* amorphous In-Ga oxide (In:Ga = 1:1), Ga atom (neighbours O at 1.83, 1.86, 1.87 and 1.90 Å; nearest metal In at 3.12 Å; 5.82 Å from the defect) at an O vacancy holding one H (charge 0; as H on metal; the missing O was bonded to 1 In and 2 Ga; nearest metals Ga at 1.8 Å, In at 2.1 Å, Ga at 2.8 Å, In at 3.5 Å and Ga at 3.7 Å): DFT-r2SCAN (remark: not checked against measurements; a learned potential made the glass; it may ionize in a larger cell; this method's Ga and In couplings were 30 to 70% too small in two measured radicals; the isotropic part lacks core polarization; this form is never the stable one in HSE06) isotropic ⁶⁹Ga hyperfine interaction A_iso 115 MHz, ⁶⁹Ga hyperfine tensor eigenvalue closest to zero 113 MHz, ⁶⁹Ga hyperfine coupling A_yy (intermediate-magnitude principal value) 113 MHz, largest-magnitude ⁶⁹Ga A-tensor principal component 120 MHz
* amorphous Ga-Zn-O with Ga:Zn = 2:1, Ga atom (neighbours O at 1.84, 1.89 and 2.14 Å; H at 1.80 Å; nearest metal Zn at 2.70 Å; 1.8 Å from the defect) with the most spin in its sphere at an O vacancy holding one H (charge 0; as H on metal; the missing O was bonded to 2 Ga and 1 Zn; nearest metals Ga at 1.8 Å, Zn at 2.0 Å, Ga at 2.4 Å, Ga at 2.6 Å and Zn at 3.2 Å): LAK on r2SCAN geometries (remark: not checked against measurements; a learned potential made the glass; it may ionize in a larger cell; the isotropic part lacks core polarization; this form is never the stable one in HSE06) isotropic ⁶⁹Ga hyperfine interaction A_iso 2492 MHz, ⁶⁹Ga hyperfine tensor eigenvalue closest to zero 2419 MHz, ⁶⁹Ga hyperfine coupling A_yy (intermediate-magnitude principal value) 2427 MHz, largest-magnitude ⁶⁹Ga A-tensor principal component 2630 MHz
* amorphous oxide with a metal composition of In:Ga:Zn = 1:3:6, Ga atom (neighbours O at 1.86, 1.90, 1.91 and 2.17 Å; nearest metal Zn at 2.82 Å; 1.83 Å from the defect) at an O vacancy with one H 2.4 Å away (charge 0; as H on metal; the missing O was bonded to 1 Ga and 2 Zn; the metals nearest to the vacant site are Zn at 1.6 Å, Ga at 1.8 Å, Ga at 2.7 Å, Zn at 2.9 Å and Zn at 3.4 Å): LAK on r2SCAN geometries (remark: not checked against measurements; a learned potential made the glass; the isotropic part lacks core polarization; this form is never the stable one in HSE06) isotropic ⁶⁹Ga hyperfine interaction A_iso 1032 MHz, ⁶⁹Ga hyperfine tensor eigenvalue closest to zero 990 MHz, ⁶⁹Ga hyperfine coupling A_yy (intermediate-magnitude principal value) 991 MHz, largest-magnitude ⁶⁹Ga A-tensor principal component 1115 MHz